amorphous InGaZnO4, O atom (bonded to 1 Ga and 2 Zn at 1.80 to 1.95 Å), defect-free, quenched sample 2 | LAK on r2SCAN geometries (remark: such values missed their lab check; a learned potential made the glass) | ¹⁷O NMR quadrupolar coupling parameter C_Q: 4.58 MHz